| compound | space group | case | functional | lattice parameter along the a axis [angstrom] | lattice parameter c [angstrom] | average bond length at the dopant site (4 nearest neighbors) [angstrom] | relative change in volume per atom [%] |
|---|---|---|---|---|---|---|---|
| CuBS2 | No. 122 | substitutional cadmium impurity at the copper site, site fraction 1/10 | r2SCAN meta-GGA | 5.042 | 9.016 | 2.461 | 1.886 |